Computed values

crystal; symmetry; case; lab value; theory; formation energy from the elements [eV/atom]
MnVF6; No. 148; -; -; PBE; -2.68
NaNdO2; No. 141; -; -; r2SCAN; -2.89
Sm3B4N; R-3m; -; -; PBE; -0.63
Ti4SnB2Te; No. 187; NSP calculation; -; r2SCAN; -0.60
Na5Cd4Pb11; No. 123; -; -; r2SCAN; -0.14
CoS2O7; No. 5; -; -; r2SCAN+U; -1.43
dibismuth tritelluride (Bi2Te3); No. 12; -; Bi2Te3 (R-3m): formation enthalpy -77.4 kJ/mol (298 K); PBE; -0.17
GdFe2Si2; No. 139; -; -; r2SCAN+rVV10; -0.56
L10 VRh; -; -; -; r2SCAN; -0.40
MgTiSeCl3; No. 164; -; -; r2SCAN+U+rVV10; -1.83
NHS2F6; No. 1; -; -; r2SCAN+D4; -1.31
VFe2B; Fm-3m; -; -; PBE; -0.18
Sc6NiTe2; No. 189; -; -; PBE; -0.69
YSnF7; No. 11; -; -; PBE; -3.21
ordered Cs0.5Rb0.5Au; No. 225; -; -; PBE; -0.29
Ta3SI4Br3; No. 156; -; -; r2SCAN+D3; -0.80